First-principles data

## La3Ta2N6, (101) film, about 12 Å thick, with Sb for the outermost Ta
HSE results
work function: 3.9 eV

## ordered Ta0.5Nb2.5S4 [#6]
r²SCAN results
mean distance from Nb to its 8 nearest neighbours: 2.620 Å
mean distance from Ta to its 8 nearest neighbours: 2.612 Å

## CaBi2F8 [#139]
GW (G₀W₀@r2SCAN) results
computed band gap: 6.0 eV

## La3ScO6 [#146]
GGA-PBEsol results
bulk modulus: 119 GPa

## Ga7P6As [R3m], Si substituting for Ga (site 6 of 7), 1 in 21
GGA-PBEsol results
remark: doubtful: it relaxed to a cell whose proportions differ from the given one's by over 8%
substitution energy: 1.4 eV

## Pd7Cu2 [#162], Zn_Cu defect, 25% Zn
AM05 results
density of states within about 0.4 eV of the Fermi level: 1.212 states/eV per atom

## Ca2LaCu4Ga2 [#12], neutral V_Cu defect (10-fold site), 27-atom cell
r²SCAN results
density of states within about 0.4 eV of the Fermi level: 0.564 states/eV per atom

## ordered Mg0.5Hg0.5PbAs2 [#5]
GGA-PBEsol results
volume: 29 Å³/atom